Within r2SCAN+rVV10, Tm5S7 (C2/m) is found to have an energy of formation of -2.4 eV/atom. Cu₂BeGeSe₄ (I4̄) was studied in hybrid DFT (HSE06), where its energy of formation equals -0.5 eV/atom. Within hybrid DFT (HSE06), InGaTe₃ (Cc) is found to have an energy of formation of -0.4 eV/atom. Within DFT (r2SCAN), LuPt₂Si₂ (I4/mmm) is found to have an energy of formation of -1.0 eV/atom.